Computed values

At the DFT (r2SCAN) level, a freestanding sheet of PdTaNbS6 (palladium tantalum niobium sulfide) (remark: doubtful: it includes the strain energy of another functional's geometry) shows a mixing energy relative to isostructural PdNb2S6 and PdTa2S6 sheets of -0.003 meV atom⁻¹.

At the DFT (PBEsol) level, the neutral V(Co) defect (4-fold site) in MgCo4O8 (magnesium cobalt oxide) (space group R3m) (supercell size: 26 atoms) shows a calculated energy gap between occupied and unoccupied states of 0.000 eV.